1. Gd2Cs3Cl9 (No. 164): r2SCAN+rVV10 shifted to the HSE06 gap refractive index at 589 nm (across c) 1.71, refractive index at 589 nm (along c) 1.70
2. IrGd2LiO6 (No. 14), 155Gd Mössbauer parameters: r2SCAN isomer shift against a source in SmPd3 (Gd) 0.54 mm/s, quadrupole coupling (Gd) -6.24 mm/s, field gradient Vzz (Gd) -14.2 ×10²¹ V/m², field gradient's asymmetry (Gd) 0.44
3. RhBaN (No. 131): r2SCAN states at the Fermi level 0.35 per eV per atom
4. RuNiTi2 (No. 123): r2SCAN formation energy -0.58 eV per atom
5. CuPdLa2 (No. 38): r2SCAN reflectance (450 nm) 39 %, reflectance (550 nm) 52 %, reflectance (633 nm) 53 %, reflectance (650 nm) 54 %
6. Ag3GeSe2S2 (No. 5): r2SCAN plasma frequency 2.19 eV, rms Fermi velocity 2.13 ×10⁵ m/s, resistivity times mean free path 23.6 ×10⁻¹⁶ Ω m², lowest plasma frequency 2.09 eV, highest plasma frequency 2.27 eV, resistivity times mean free path along best axis 20.9 ×10⁻¹⁶ Ω m²
7. Ga5CuSc3 (No. 189): r2SCAN (remark: metallic, and in good metals electrons carry most of the heat) electronic thermal conductivity by Wiedemann Franz at 300 K 17 W/(m K), bulk over shear modulus 1.77, longitudinal sound speed 5.32 km/s, transverse sound speed 3.02 km/s, mean sound speed 3.36 km/s, Debye temperature 389 K, minimum lattice thermal conductivity 0.96 W/(m K)
8. SnAg4Sr2Sb3 (No. 115): r2SCAN+rVV10 field gradient Vzz (Sr) 2.26 ×10²¹ V/m², field gradient's asymmetry (Sr) 0.26, quadrupole coupling size (Sr) 16.6 MHz, highest NQR line (Sr) 2.76 MHz, field gradient Vzz (Sn) -23.3 ×10²¹ V/m², field gradient's asymmetry (Sn) 0.00